- CuTaWSe$_{4}$ (Pmn2$_{1}$), temperature: 600, bands: hse06, carriers: holes, doping: 19: AMSET without the carriers' screening of phonons (r2SCAN's bands fitted to HSE06's, with spin-orbit coupling) mobility of holes at 600 K by AMSET 160 cm²/(V s), mobility of holes at 600 K by AMSET along the second-best axis 170 cm²/(V s), share of polar phonons in the pure crystal's scattering of holes at 600 K 80 %, rate at which polar phonons scatter holes in the pure crystal at 600 K 12.9 per ps, mobility with 10¹⁹ holes per cm³ at 600 K by AMSET 95 cm²/(V s), conductivity with 10¹⁹ holes per cm³ at 600 K by AMSET 153 S/cm
- ZnBe$_{15}$O$_{16}$ (P$\bar{4}$m2): DFT-r2SCAN volume 7.1 Å³ per atom
- InVO3 (P63mc): r2SCAN+U formation energy -2.14 eV per atom
- Sn4As2Te (R-3m): DFT-r2SCAN density 6.50 g/cm³, energy above competing phases 40 meV/atom, states at Fermi level 0.22 per eV per atom